DFT results

crystal & space group & system & theory & remark & result \\
\hline
AlCl3 & C2/m & neutral Cl vacancy (site 2 of 2), under +2.4% of biaxial strain in the (001) plane, 32-atom cell & HSE06+D4 & - & theoretical widest gap near the Fermi level 3.511 eV; theoretical gap between filled and empty levels 1.838 eV; net spin moment of the cell 1 μB; largest spin moment on one atom 0.092 μB \\
TaWMo2Se8 & Pmm2 & neutral Ta-on-Mo antisite (site 2 of 2), 24-atom cell, from the pure elements & r²SCAN+rVV10 & doubtful: it includes the strain energy of another functional's geometry & formation energy -0.35 eV \\
RuNiSi4 & P4/mmm & - & PET-OMat-S (machine-learned potential) & - & bulk modulus 152 GPa \\
WP2 & Cmc21 & (010) surface, 16.6 Å film & LDA & - & surface energy 1.82 J/m2 \\